Computed values

crystal & symmetry & theory & result \\
\hline
Ni3Rh2Cu & Fddd & DFT-r2SCAN & nearest neighbours (Ni–Cu) 2.54 Å; nearest neighbours (Ni–Rh) 2.55 Å \\
Sc4Ge2N & I4/mmm & DFT-r2SCAN & elastic constant (C11) 224 GPa; elastic constant (C12) 37.2 GPa; elastic constant (C13) 58.4 GPa; elastic constant (C33) 192 GPa; elastic constant (C44) 46.9 GPa; elastic constant (C66) 72.3 GPa \\